r²SCAN+rVV10 predicts that aluminum-doped Hf0.5Zr0.5O2 in the polar Pca2_1 phase, Al on 6.25% of cation sites with compensating V_O on 1.56% of O sites ((111) layer strained biaxially by +2%, random alloy modelled by a single Hf15Zr15Al2O63 SQS, no domain walls, long axis as 1 and polarization direction as 3, fluorite taken as the nonpolar reference) (remark: not checked against measurements) has a piezoelectric constant e33 of -1.22 C/m², a piezoelectric constant e31 of -1.68 C/m², a piezoelectric constant e32 of -1.43 C/m², a piezoelectric constant e15 of 0.04 C/m² and a piezoelectric constant e24 of 0.91 C/m².
DFT (r2SCAN) gives Sc-doped wurtzite AlN with Sc on 16.7% of cation sites ((0001) film, -3% epitaxial strain, one Al40Sc8N48 SQS supercell, single-domain state) (remark: not checked against measurements) a piezoelectric constant e33 of 1.17 C/m², a piezoelectric constant e31 of -0.77 C/m², a piezoelectric constant e15 of -0.50 C/m² and a piezoelectric constant e31,f of a clamped film of -1.18 C/m².
DFT-PBEsol predicts that polar orthorhombic (Pca21) Hf0.5Zr0.5O2 with Zn on 3.12% of the cation sites and compensating vacancies on 1.56% of the O sites ((001) film at +2% biaxial strain, one quasi-random Zr16Hf15ZnO63 cell, single domain, axis 1 the long one and 3 along the polarization as counted from fluorite) (remark: not checked against measurements) has a piezoelectric constant e33 of -1.89 C/m², a piezoelectric constant e31 of -2.72 C/m², a piezoelectric constant e32 of -1.88 C/m², a piezoelectric constant e15 of -0.50 C/m² and a piezoelectric constant e24 of 0.52 C/m².
DFT (r2SCAN) gives Y-doped wurtzite AlN with Y on 16.7% of cation sites ((0001) film, +1% epitaxial strain, one Al40Y8N48 SQS supercell, single-domain state) (remark: not checked against measurements) a piezoelectric constant e33 of 1.92 C/m², a piezoelectric constant e31 of -0.65 C/m², a piezoelectric constant e15 of -0.30 C/m² and a piezoelectric constant e31,f of a clamped film of -1.44 C/m².
r²SCAN+rVV10 gives magnesium-doped Hf0.5Zr0.5O2 in the polar Pca2_1 phase, Mg on 3.12% of cation sites with compensating V_O on 1.56% of O sites ((111) layer strained biaxially by -2%, random alloy modelled by a single Zr16Hf15MgO63 SQS, no domain walls, long axis as 1 and polarization direction as 3, fluorite taken as the nonpolar reference) (remark: not checked against measurements) a piezoelectric constant e33 of -1.80 C/m², a piezoelectric constant e31 of -1.08 C/m², a piezoelectric constant e32 of -1.68 C/m², a piezoelectric constant e15 of -0.16 C/m² and a piezoelectric constant e24 of 0.71 C/m².
r²SCAN+rVV10 predicts that wurtzite GaN alloyed with Ca and Zr at 8.33% and 8.33% of the cation sites, respectively ((0001) film, +2% epitaxial strain, one Ga40Ca4Zr4N48 SQS supercell, single-domain state) (remark: not checked against measurements) has a piezoelectric constant e33 of 1.52 C/m², a piezoelectric constant e31 of -0.31 C/m², a piezoelectric constant e15 of -0.21 C/m² and a piezoelectric constant e31,f of a clamped film of -0.89 C/m².
r²SCAN+rVV10 predicts that aluminum- and titanium-doped Pca2_1 HfO2 with the two dopants on 6.25% and 3.12% of the cation sites respectively and 1.56% of the O sites vacant for charge compensation (no applied stress, random alloy modelled by one Hf29Al2TiO63 SQS, single-domain, axis convention: 1 the longest axis, 3 parallel to P on the fluorite-referenced branch) (remark: not checked against measurements) has a piezoelectric constant e33 of -1.59 C/m², a piezoelectric constant e31 of -2.14 C/m², a piezoelectric constant e32 of -1.79 C/m², a piezoelectric constant e15 of -0.35 C/m² and a piezoelectric constant e24 of 0.84 C/m².
hybrid DFT (HSE06) gives lanthanum- and cerium-doped Pca2_1 HfO2 with the two dopants on 12.5% and 6.25% of the cation sites respectively and 3.12% of the O sites vacant for charge compensation (no applied stress, random alloy modelled by one Hf26La4Ce2O62 SQS, single-domain, axis convention: 1 the longest axis, 3 parallel to P on the fluorite-referenced branch) (remark: not checked against measurements; the polar phase is strongly distorted) a piezoelectric constant e33 of -0.95 C/m², a piezoelectric constant e31 of -1.38 C/m², a piezoelectric constant e32 of -0.98 C/m², a piezoelectric constant e15 of 0.03 C/m² and a piezoelectric constant e24 of 0.37 C/m².
r²SCAN+rVV10 gives wurtzite ZnO with Se on 8.33% of the anion sites (stress-free, Zn48O44Se4 cell, single domain) (remark: not checked against measurements) a piezoelectric constant e33 of 1.26 C/m², a piezoelectric constant e31 of -0.59 C/m², a piezoelectric constant e15 of -0.49 C/m² and a piezoelectric constant e31,f of a clamped film of -1.21 C/m².
r²SCAN+rVV10 gives Dy-doped wurtzite GaN with Dy on 4.17% of cation sites (σ = 0, monodomain, single SQS configuration, Ga46Dy2N48) (remark: not checked against measurements) a piezoelectric constant e33 of 0.88 C/m², a piezoelectric constant e31 of -0.46 C/m², a piezoelectric constant e15 of -0.32 C/m² and a piezoelectric constant e31,f of a clamped film of -0.71 C/m².
DFT (LDA) gives wurtzite GaN with Zn on 6.25% of the cation sites and W on 2.08% of the cation sites (stress-free, one quasi-random Ga44Zn3WN48 cell, single domain) (remark: not checked against measurements) a piezoelectric constant e33 of 0.83 C/m², a piezoelectric constant e31 of -0.48 C/m², a piezoelectric constant e15 of -0.30 C/m² and a piezoelectric constant e31,f of a clamped film of -0.70 C/m².
r²SCAN+rVV10 predicts that wurtzite AlN with Ca on 33.3% of the cation sites and Ta on 16.7% of the cation sites (stress-free, one quasi-random Al24Ca16Ta8N48 cell, single domain) (remark: not checked against measurements; functionals disagree widely) has a piezoelectric constant e33 of 2.10 C/m².
DFT (r2SCAN) gives wurtzite GaN alloyed with Zn and Mo at 6.25% and 2.08% of the cation sites, respectively (σ = 0, monodomain, single SQS configuration, Ga44Zn3MoN48) (remark: not checked against measurements) a piezoelectric constant e33 of 0.70 C/m², a piezoelectric constant e31 of -0.42 C/m², a piezoelectric constant e15 of -0.26 C/m² and a piezoelectric constant e31,f of a clamped film of -0.60 C/m².
DFT-PBEsol gives gadolinium-doped HfO2 in the polar Pca2_1 phase, Gd on 6.25% of cation sites with compensating V_O on 1.56% of O sites ((111) layer strained biaxially by -1%, random alloy modelled by a single Hf30Gd2O63 SQS, no domain walls, long axis as 1 and polarization direction as 3, fluorite taken as the nonpolar reference) (remark: not checked against measurements) a piezoelectric constant e33 of -1.40 C/m², a piezoelectric constant e31 of -1.13 C/m², a piezoelectric constant e32 of -1.36 C/m², a piezoelectric constant e15 of -0.14 C/m² and a piezoelectric constant e24 of 0.68 C/m².
r²SCAN+rVV10 gives scandium-doped Hf0.5Zr0.5O2 in the polar Pca2_1 phase, Sc on 6.25% of cation sites with compensating V_O on 1.56% of O sites ((111) layer strained biaxially by -3%, random alloy modelled by a single Hf15Zr15Sc2O63 SQS, no domain walls, long axis as 1 and polarization direction as 3, fluorite taken as the nonpolar reference) (remark: not checked against measurements) a piezoelectric constant e33 of -2.09 C/m², a piezoelectric constant e31 of -0.61 C/m², a piezoelectric constant e32 of -1.81 C/m², a piezoelectric constant e15 of -0.04 C/m² and a piezoelectric constant e24 of 0.78 C/m².
DFT (r2SCAN) predicts that erbium-doped HfO2 in the polar Pca2_1 phase, Er on 6.25% of cation sites with compensating V_O on 1.56% of O sites (no applied stress, random alloy modelled by one Hf30Er2O63 SQS, single-domain, axis convention: 1 the longest axis, 3 parallel to P on the fluorite-referenced branch) (remark: not checked against measurements) has a piezoelectric constant e33 of -1.20 C/m², a piezoelectric constant e31 of -1.59 C/m², a piezoelectric constant e32 of -1.38 C/m², a piezoelectric constant e15 of -0.25 C/m² and a piezoelectric constant e24 of 0.59 C/m².
r²SCAN+rVV10 predicts that wurtzite GaN alloyed with Mg and Ta at 33.3% and 16.7% of the cation sites, respectively (σ = 0, monodomain, single SQS configuration, Ga24Mg16Ta8N48) (remark: not checked against measurements) has a piezoelectric constant e33 of 1.78 C/m², a piezoelectric constant e31 of -0.43 C/m², a piezoelectric constant e15 of -0.21 C/m² and a piezoelectric constant e31,f of a clamped film of -1.32 C/m².
r²SCAN+rVV10 gives Sc-doped wurtzite GaN with Sc on 16.7% of cation sites (σ = 0, monodomain, single SQS configuration, Ga40Sc8N48) (remark: not checked against measurements) a piezoelectric constant e33 of 1.21 C/m², a piezoelectric constant e31 of -0.50 C/m², a piezoelectric constant e15 of -0.29 C/m² and a piezoelectric constant e31,f of a clamped film of -0.95 C/m².
DFT-PBEsol gives wz-Ga0.75Sc0.25N containing compensating V_cation (4.17% of cation sites) and V_N (4.17% of N sites) (σ = 0, monodomain, single SQS configuration, Ga34Sc12N46) (remark: not checked against measurements) a piezoelectric constant e33 of 0.81 C/m², a piezoelectric constant e31 of -0.86 C/m², a piezoelectric constant e15 of -0.48 C/m² and a piezoelectric constant e31,f of a clamped film of -1.15 C/m².
hybrid DFT (HSE06) predicts that wurtzite GaN with Mg on 12.5% of the cation sites and Hf on 12.5% of the cation sites (stress-free, one quasi-random Ga36Mg6Hf6N48 cell, single domain) (remark: not checked against measurements) has a piezoelectric constant e33 of 1.50 C/m², a piezoelectric constant e31 of -0.52 C/m², a piezoelectric constant e15 of -0.25 C/m² and a piezoelectric constant e31,f of a clamped film of -1.11 C/m².
DFT (LDA) predicts that wurtzite AlN with Sb on 33.3% of the cation sites (stress-free, one quasi-random Al32Sb16N48 cell, single domain) (remark: not checked against measurements; the gap is narrow, which makes responses unsure; functionals disagree widely) has a piezoelectric constant e33 of 1.30 C/m².
r²SCAN+rVV10 gives polar orthorhombic (Pca21) HfO2 with B on 6.25% of the cation sites and compensating vacancies on 1.56% of the O sites (stress-free, one quasi-random Hf30B2O63 cell, single domain, axis 1 the long one and 3 along the polarization as counted from fluorite) (remark: not checked against measurements) a piezoelectric constant e33 of -1.29 C/m², a piezoelectric constant e31 of -1.29 C/m², a piezoelectric constant e32 of -1.33 C/m², a piezoelectric constant e15 of -0.04 C/m² and a piezoelectric constant e24 of 0.55 C/m².
DFT (r2SCAN) predicts that Zn-doped wurtzite BeO with Zn on 50% of cation sites (σ = 0, monodomain, single SQS configuration, Be24Zn24O48) (remark: not checked against measurements) has a piezoelectric constant e33 of 1.08 C/m², a piezoelectric constant e31 of -0.42 C/m², a piezoelectric constant e15 of -0.25 C/m² and a piezoelectric constant e31,f of a clamped film of -0.83 C/m².
DFT-PBEsol gives Al-doped wurtzite Ga0.75Sc0.25N with Al on 25% of cation sites (σ = 0, monodomain, single SQS configuration, Ga24Sc12Al12N48) (remark: not checked against measurements) a piezoelectric constant e33 of 1.76 C/m², a piezoelectric constant e31 of -0.58 C/m², a piezoelectric constant e15 of -0.27 C/m² and a piezoelectric constant e31,f of a clamped film of -1.42 C/m².
hybrid DFT (HSE06) predicts that wurtzite GaN with Zn on 8.33% of the cation sites and O on 8.33% of the anion sites (stress-free, one quasi-random Ga44Zn4N44O4 cell, single domain) (remark: not checked against measurements) has a piezoelectric constant e33 of 0.79 C/m², a piezoelectric constant e31 of -0.41 C/m², a piezoelectric constant e15 of -0.29 C/m² and a piezoelectric constant e31,f of a clamped film of -0.61 C/m².
DFT-PBEsol predicts that strontium-doped ZrO2 in the polar Pca2_1 phase, Sr on 3.12% of cation sites with compensating V_O on 1.56% of O sites ((001) layer strained biaxially by -1%, random alloy modelled by a single Zr31SrO63 SQS, no domain walls, long axis as 1 and polarization direction as 3, fluorite taken as the nonpolar reference) (remark: not checked against measurements) has a piezoelectric constant e33 of -1.22 C/m², a piezoelectric constant e31 of -0.96 C/m², a piezoelectric constant e32 of -1.86 C/m², a piezoelectric constant e15 of -0.13 C/m² and a piezoelectric constant e24 of 0.75 C/m².
r²SCAN+rVV10 gives polar orthorhombic (Pca21) Hf0.5Zr0.5O2 with Sn on 18.8% of the cation sites (stress-free, one quasi-random Hf13Zr13Sn6O64 cell, single domain, axis 1 the long one and 3 along the polarization as counted from fluorite) (remark: not checked against measurements) a piezoelectric constant e33 of -2.68 C/m², a piezoelectric constant e31 of -3.85 C/m², a piezoelectric constant e32 of -2.33 C/m², a piezoelectric constant e15 of -0.59 C/m² and a piezoelectric constant e24 of 0.33 C/m².
hybrid DFT (HSE06) gives aluminum-doped Hf0.5Zr0.5O2 in the polar Pca2_1 phase, Al on 6.25% of cation sites with compensating V_O on 1.56% of O sites (no applied stress, random alloy modelled by one Hf15Zr15Al2O63 SQS, single-domain, axis convention: 1 the longest axis, 3 parallel to P on the fluorite-referenced branch) (remark: not checked against measurements) a piezoelectric constant e33 of -1.12 C/m², a piezoelectric constant e31 of -1.80 C/m², a piezoelectric constant e32 of -1.48 C/m², a piezoelectric constant e15 of -0.29 C/m² and a piezoelectric constant e24 of 0.85 C/m².
DFT-PBEsol gives polar orthorhombic (Pca21) ZrO2 with Ca on 3.12% of the cation sites and compensating vacancies on 1.56% of the O sites ((111) film at +1% biaxial strain, one quasi-random Zr31CaO63 cell, single domain, axis 1 the long one and 3 along the polarization as counted from fluorite) (remark: not checked against measurements) a piezoelectric constant e33 of -1.24 C/m², a piezoelectric constant e31 of -1.48 C/m², a piezoelectric constant e32 of -1.74 C/m², a piezoelectric constant e15 of -0.26 C/m² and a piezoelectric constant e24 of 0.75 C/m².
r²SCAN+rVV10 gives wurtzite AlN with Gd on 41.7% of the cation sites (stress-free, one quasi-random Al28Gd20N48 cell, single domain) (remark: not checked against measurements) a piezoelectric constant e33 of 1.90 C/m², a piezoelectric constant e31 of -0.72 C/m², a piezoelectric constant e15 of -0.45 C/m² and a piezoelectric constant e31,f of a clamped film of -1.78 C/m².
DFT (LDA) predicts that Al- and Ta-codoped o-HfO2 (Pca2₁), Al at 6.25% and Ta at 6.25% of the cation sublattice ((001) layer strained biaxially by 0%, random alloy modelled by a single Hf28Al2Ta2O64 SQS, no domain walls, long axis as 1 and polarization direction as 3, fluorite taken as the nonpolar reference) (remark: not checked against measurements) has a piezoelectric constant e33 of -1.54 C/m², a piezoelectric constant e31 of -1.77 C/m², a piezoelectric constant e32 of -1.51 C/m², a piezoelectric constant e15 of -0.28 C/m² and a piezoelectric constant e24 of 0.72 C/m².
DFT (r2SCAN) predicts that wurtzite Al0.67Sc0.33N doped with Be on 12.5% of cation sites and charge-compensated by vacancies on 4.17% of the N sites (σ = 0, monodomain, single SQS configuration, Al26Sc16Be6N46) (remark: not checked against measurements) has a piezoelectric constant e33 of 2.74 C/m², a piezoelectric constant e31 of -0.51 C/m², a piezoelectric constant e15 of -0.15 C/m² and a piezoelectric constant e31,f of a clamped film of -2.33 C/m².